First-principles data

LAK on r2SCAN geometries run on amorphous Ga-Zn oxide (Ga:Zn = 5:1), O atom (bonded to 3 Ga; 2.94 Å from the defect) at interstitial H (charge +1; as a hydroxyl; nearest metals Ga at 2.4 Å, Zn at 2.4 Å, Ga at 2.6 Å, Ga at 3.1 Å and Ga at 3.2 Å) (remark: such values missed their lab check; a learned potential made the glass) finished: ¹⁷O quadrupole coupling C_Q (eQV_zz/h) = 5.20 MHz
LAK on r2SCAN geometries run on amorphous In-Ga-Zn-O (In:Ga:Zn = 2:2:1), O atom (of a hydroxyl; neighbours Ga at 1.89 Å (which has 4 O), In at 2.17 Å (6 O); H at 0.994 Å; 0.99 Å from the defect) at interstitial H (charge +1; as a hydroxyl; nearest metals Ga at 2.4 Å, In at 2.5 Å, Ga at 2.7 Å, Ga at 2.8 Å and In at 3.2 Å) (remark: such values missed their lab check; a learned potential made the glass; the sign means little, as η is near 1) finished: ¹⁷O quadrupole coupling C_Q (eQV_zz/h) = -5.26 MHz, EFG tensor asymmetry = 0.92